DFT results

At the GGA-PBEsol level, orthorhombic Cu2MgSiS2Se2 [Fmm2] shows a lowest Γ-point phonon frequency excluding acoustic modes (imaginary reported as negative) of 59.56 cm^-1. At the r²SCAN level, Ti substituting for Nb (Ti_Nb) in monoclinic NbAlSrO5 [C2/c] (1 of 4 replaced) shows a total spin moment per cell of 1 μ_B and a largest single-site spin moment (m_max) of 0.184 μ_B. At the PET-OMAD-S+D3(BJ) (machine-learned potential) level, tetragonal Ga5P4Sb [I-4] shows a modulus of rigidity (Hill average) of 42.55 GPa, a VRH Young's modulus of 107.7 GPa, a second-order elastic constant C11 of 124.1 GPa, a second-order elastic constant C12 of 47.42 GPa, a second-order elastic constant C13 of 58.11 GPa and a second-order elastic constant C33 of 114.5 GPa. According to r2SCAN+D3(BJ), an ultrathin sheet of monoclinic PbMgBr4 [P2/m] (1-layer-thick film) has a conduction-band effective mass of 0.39 m_0. According to PET-OMAD-S (machine-learned potential), monoclinic Hg2Ca3AsP3 [Cm] has a mean atomic volume of 21.8 Å³ per atom. At the HSE level, tetragonal Al10Co2NbTi [I4/mmm] shows an electronic density of states near the Fermi level (within about 0.4 eV) of 0.314 states/eV per atom. According to HISS, cubic InCuPdHf [F-43m] has an electronic density of states near the Fermi level (within about 0.4 eV) of 0.272 states/eV per atom. At the LDA level, monoclinic HgCdZnO3 [C2/m] (remark: doubtful: it includes the strain energy of another functional's geometry) shows a ΔH_f of -1.11 eV atom⁻¹. According to HSE, 2H-NiBaO3 has a calculated band-gap energy of 3.33 eV. At the MS-PBEl level, B1 YP shows an electronic density of states near the Fermi level (within about 0.4 eV) of 0.075 states/eV per atom. According to HSE, a neutral Al vacancy (V_Al) (site 2 of 2) in monoclinic Al4BaO7 [C2/c] (cell size N_atoms = 48) has an average outward displacement of the defect's nearest neighbors of 0.190 Å and a largest host-atom relaxation distance of 0.458 Å. At the rMS-RPBEl level, trigonal MnTiHfBa3O9 [P3m1] shows a total magnetic moment per atom of 0.20 μ_B/atom.